Computed values

PBEsol run on rock-salt CsF (space group Fm-3m), -0.8% uniaxial strain along [001] finished: mean electron mass = 0.40 electron masses